First-principles data

Compound & Functional & Remark & Energy barrier for migration along [1-10] of the pair formed by Ni on an Al site and an Al vacancy [eV] & Energy barrier for migration along [11-4] of the pair formed by Ni on an Al site and an Al vacancy [eV] & Barrier to nickel migration by an interstitial or interstitialcy mechanism along [1-10] [eV] & Barrier to nickel migration by an interstitial or interstitialcy mechanism along [11-4] [eV] \\
\hline
Ni diffusion along the Σ9 (221)[1-10] symmetric tilt grain boundary in fcc Al & DFT (PBEsol) & the same calculation in r2SCAN missed its lab check & 0.56 & 0.70 & 0.64 & 1.28 \\